1. NaZnZr₂F₁₁ (sodium zinc zirconium fluoride) (C2/m), electrons as charge carriers: r²SCAN + SOC (remark: The electrons are so heavy that they may hop rather than move in bands, which the calculation assumes) Seebeck coefficient α for a doping density of 1e+18/cm³ at 900 K -803 uV/K, Seebeck coefficient α for a doping density of 1e+19/cm³ at 900 K -604 uV/K, Seebeck coefficient α for a doping density of 1e+20/cm³ at 900 K -405 uV/K, Seebeck coefficient α for a doping density of 1e+21/cm³ at 900 K -200 uV/K